DFT results

At the MACE-MPA-0 (machine-learned potential) level, ZnCd3Sb4P4 (P1) shows an E_f of 0.0 eV atom⁻¹.

According to r2SCAN, BaBe2P2 (I4/mmm, no. 139) (remark: without LO-TO splitting) has a maximum zone-center phonon frequency (no LO-TO splitting) of 575 1/cm.

According to PBEsol, Cs2HgGeSe4 (I-4) has an average volume per atom of 34 Å³ per atom.

At the HSE06 level, PtAu2Zn (P4/mmm, no. 123) (constrained to the NiAu2Zn lattice) (remark: doubtful) shows an average electron speed at the Fermi level of 9.411 10⁵ m/s.